DFT results

- Sc6SiZn5 [Cmmm, no. 65], (010)-oriented surface, film 21.0 angstroms in thickness: hybrid DFT (HSE06) electron work function 3.98 eV
- Ag3Zn3Al2 [C2/m], (010) surface, 9.1 Å film: DFT (r2SCAN) electron work function 4.49 eV
- NiS8Zr4 [C2/m, no. 12], (100)-oriented surface, film 4.2 angstroms in thickness: hybrid DFT (HSE06) electron work function 4.87 eV
- Hf2S8TaZr [C2/m, no. 12], atomically thin sheet, 2L: rev-vdW-DF2 electron work function 5.46 eV
- Al2AuCa [Cmcm, no. 63], (001)-oriented surface, film 3.5 angstroms in thickness: HSEsol electron work function 3.81 eV
- rutile VO2 [P42/mnm], (110) surface, 12.8 Å film: rMS-RPBEl electron work function 5.36 eV; vs experimental value: VO2 (P21/c): work function = 4.81 eV
- AgAlLaY [F-43m, no. 216], (110)-oriented surface, film 10.4 angstroms in thickness: MS-PBEl electron work function 3.04 eV
- ScNi2Ga [Fm-3m], (110) surface, 10.5 Å film: HSE12s electron work function 3.83 eV
- NiSiW, (001)-cut slab, roughly 10 angstroms thick, using the ordered phase's crystallographic axes: hybrid DFT (HSE06) electron work function 4.59 eV
- Au4MnY, (110)-cut slab, approximately 8 Å thick, with Ag on the outermost Au sites: hybrid DFT (HSE06) electron work function 3.93 eV
- L10 FeNi [P4/mmm], (110) surface, 3.5 Å film: mBEEF electron work function 4.57 eV
- HfPo [P6_3/mmc, no. 194], (11-20)-oriented surface, film 3.7 angstroms in thickness: DFT (r2SCAN) electron work function 3.56 eV